DFT results

Cm4Rh3Cu (Pmm2) by r2SCAN meta-GGA → nearest neighbours (Rh–Cu) 2.63 Å, nearest neighbours (Cm–Rh) 2.83 Å
manganese indium osmium oxide (MnIn2OsO8) (Cmmm, No. 65) by r2SCAN+U → net magnetic moment 0.00 μB per atom
potassium hafnium selenide (K2HfSe3) (Cmcm, No. 63) by r2SCAN with spin–orbit coupling → valence spin splitting 0.00 meV, valence spin splitting coefficient α 0.00 eV Å, conduction spin splitting 0.00 meV, conduction spin splitting coefficient α 0.00 eV Å
V2Ni6Ru intermetallic (C2/m, No. 12) by r2SCAN meta-GGA → mean Bader charge (V) 1.15 e, mean Bader charge (Ni) -0.29 e, mean Bader charge (Ru) -0.55 e
La9ScIn2 intermetallic (P4/mmm, No. 123) by r2SCAN meta-GGA → plasma frequency 2.27 eV, rms Fermi velocity 2.59 ×10⁵ m/s, resistivity times mean free path 26.8 ×10⁻¹⁶ Ω m², lowest plasma frequency 1.57 eV, highest plasma frequency 2.54 eV, resistivity times mean free path along best axis 21.7 ×10⁻¹⁶ Ω m²
lanthanum platinum silicide (LaPt4Si) (Cmcm, No. 63) by r2SCAN meta-GGA → volume 17.7 Å³ per atom
Ti6PdAl intermetallic (C2/m, No. 12) by r2SCAN meta-GGA → elastic constant (C11) 186 GPa, elastic constant (C12) 84.7 GPa, elastic constant (C13) 69.1 GPa, elastic constant (C22) 176 GPa, elastic constant (C23) 86.2 GPa, elastic constant (C33) 191 GPa
cesium yttrium indium chloride (CsYIn2Cl6) (R3, No. 146) by r2SCAN+rVV10 → mean Bader charge (Cs) 0.87 e, mean Bader charge (Y) 2.17 e, mean Bader charge (In) 0.80 e, mean Bader charge (Cl) -0.77 e
NaYbAsS4 (Ama2, No. 40) by r2SCAN meta-GGA → electrons per atom (filled shells, S 3p) 4.6, band centre from the valence band top (filled shells, S 3p) -3.86 eV
zirconium palladium phosphide (Zr2Pd2P3) (C2/m, No. 12) by r2SCAN meta-GGA → elastic constant (C44) 89.7 GPa, elastic constant (C55) 82.5 GPa, elastic constant (C66) 59.0 GPa, elastic constant (C15) -18.2 GPa, elastic constant (C25) 1.9 GPa, elastic constant (C35) -28.5 GPa
MgNbRuIn intermetallic (F-43m, No. 216) by r2SCAN meta-GGA → formation energy -0.18 eV per atom
ScRuAl (Pnma) by r2SCAN meta-GGA → wavelength (dip in reflectance) 610 nm, reflectance (dip in reflectance) 54 %